DFT results

Within transition-state theory with Eckart tunneling on r2SCAN-D4//ωB97X-D3(BJ), the gas-phase reaction MoOF4 + Si(NH2)(OSiH3)3 → MoO(NH2)F3 + SiF(OSiH3)3 (second reactant: a molecular model of an amino group on oxide; surface modeled: silicon oxynitride) (remark: not checked against measurements; overstated, as the saddle lies below the reactants) is found to have a decadic logarithm of the reaction rate constant in cm³ per molecule per second at 100 °C in the high-pressure limit of -16.7, a decadic logarithm of the reaction rate constant in cm³ per molecule per second at 200 °C in the high-pressure limit of -16.8, a decadic logarithm of the reaction rate constant in cm³ per molecule per second at 300 °C in the high-pressure limit of -16.9 and a decadic logarithm of the reaction rate constant in cm³ per molecule per second at 400 °C in the high-pressure limit of -16.9.

Within transition-state theory with Eckart tunneling on PW6B95-D3(BJ)//ωB97X-D3(BJ), the gas-phase abstraction Ru(EtCp)(dmpd) + OH → Ru(cyclo[C(CH2CH2)CHCHCHCH])(dmpd) + H2O (dmpd: 2,4-dimethylpentadienyl) (remark: not checked against measurements; overstated, as the saddle lies below the reactants; the pair may be trapped as a complex) is found to have a decadic logarithm of the reaction rate constant in cm³ per molecule per second at 100 °C in the high-pressure limit of -10.7, a decadic logarithm of the reaction rate constant in cm³ per molecule per second at 200 °C in the high-pressure limit of -11.3, a decadic logarithm of the reaction rate constant in cm³ per molecule per second at 300 °C in the high-pressure limit of -11.6 and a decadic logarithm of the reaction rate constant in cm³ per molecule per second at 400 °C in the high-pressure limit of -11.9.

the gas-phase ligand exchange Ru(EtCp)2 + Al(CH3)3 → Ru(EtCp)(CH3) + Al(EtCp)(CH3)2 was studied in transition-state theory with Eckart tunneling on ωB97M-V//ωB97X-D3(BJ) (remark: not checked against measurements; in ωB97M-V at 300 °C it's limited by the products' separation, so only an upper bound), where its decadic logarithm of the reaction rate constant in cm³ per molecule per second at 100 °C in the high-pressure limit equals -49.8, its decadic logarithm of the reaction rate constant in cm³ per molecule per second at 200 °C in the high-pressure limit equals -40.8, its decadic logarithm of the reaction rate constant in cm³ per molecule per second at 300 °C in the high-pressure limit equals -35.0 and its decadic logarithm of the reaction rate constant in cm³ per molecule per second at 400 °C in the high-pressure limit equals -31.6.

the gas-phase protolysis TiI4 + H2O2 → Ti(OOH)I3 + HI was studied in transition-state theory with Eckart tunneling on r2SCAN-D4//ωB97X-D3(BJ) (remark: the same calculation in ωB97M-V missed its lab check on rates), where its decadic logarithm of the reaction rate constant in cm³ per molecule per second at 100 °C in the high-pressure limit equals -12.4, its decadic logarithm of the reaction rate constant in cm³ per molecule per second at 200 °C in the high-pressure limit equals -12.8, its decadic logarithm of the reaction rate constant in cm³ per molecule per second at 300 °C in the high-pressure limit equals -13.0 and its decadic logarithm of the reaction rate constant in cm³ per molecule per second at 400 °C in the high-pressure limit equals -13.1.

Within transition-state theory with Eckart tunneling on ωB97M-V//ωB97X-D3(BJ), the gas-phase reaction MoCp2 + Si(NH2)4 → MoH(NHSi(NH2)3)Cp2 (second reactant: a molecular model of an amino group; surface modeled: silicon nitride) (remark: not checked against measurements; needs a change of spin, so may be far slower) is found to have a decadic logarithm of the infinite-pressure rate coefficient in cm³ s⁻¹ molecule⁻¹ for the singlet route at 100 °C of -25.0, a decadic logarithm of the infinite-pressure rate coefficient in cm³ s⁻¹ molecule⁻¹ for the singlet route at 200 °C of -23.1, a decadic logarithm of the infinite-pressure rate coefficient in cm³ s⁻¹ molecule⁻¹ for the singlet route at 300 °C of -21.9 and a decadic logarithm of the infinite-pressure rate coefficient in cm³ s⁻¹ molecule⁻¹ for the singlet route at 400 °C of -20.9.

Within transition-state theory with Eckart tunneling on PW6B95-D3(BJ)//ωB97X-D3(BJ), the gas-phase reaction HF + Si(NH2)(OSiH3)3 → NH3 + SiF(OSiH3)3 (second reactant: a molecular model of an amino group on oxide; surface modeled: silicon oxynitride) (remark: not checked against measurements; overstated, as the saddle lies below the reactants) is found to have a decadic logarithm of the reaction rate constant in cm³ per molecule per second at 100 °C in the high-pressure limit of -16.2, a decadic logarithm of the reaction rate constant in cm³ per molecule per second at 200 °C in the high-pressure limit of -15.9, a decadic logarithm of the reaction rate constant in cm³ per molecule per second at 300 °C in the high-pressure limit of -15.6 and a decadic logarithm of the reaction rate constant in cm³ per molecule per second at 400 °C in the high-pressure limit of -15.4.

Within transition-state theory with Eckart tunneling on PW6B95-D3(BJ)//ωB97X-D3(BJ), the gas-phase silylation Si(CH3)3(N(CH3)2) + SiH4 → CH3N(CH3)Si(CH3)2SiH3 + CH4 (remark: not checked against measurements) is found to have a decadic logarithm of the reaction rate constant in cm³ per molecule per second at 100 °C in the high-pressure limit of -54.8, a decadic logarithm of the reaction rate constant in cm³ per molecule per second at 200 °C in the high-pressure limit of -46.1, a decadic logarithm of the reaction rate constant in cm³ per molecule per second at 300 °C in the high-pressure limit of -40.4 and a decadic logarithm of the reaction rate constant in cm³ per molecule per second at 400 °C in the high-pressure limit of -36.4.

Within transition-state theory with Eckart tunneling on PBE0-D3(BJ)//ωB97X-D3(BJ), the homogeneous gas reaction MoO<sub>2</sub>I<sub>2</sub> + Si<sub>2</sub>H<sub>6</sub> → MoO(SiH<sub>3</sub>O)(SiH<sub>3</sub>)I<sub>2</sub> (addition route) (remark: not checked against measurements; may be far slower at low pressure) is found to have a decadic logarithm of the reaction rate constant in cm³ per molecule per second at 100 °C in the high-pressure limit of -31.9, a decadic logarithm of the reaction rate constant in cm³ per molecule per second at 200 °C in the high-pressure limit of -28.3, a decadic logarithm of the reaction rate constant in cm³ per molecule per second at 300 °C in the high-pressure limit of -25.9 and a decadic logarithm of the reaction rate constant in cm³ per molecule per second at 400 °C in the high-pressure limit of -24.3.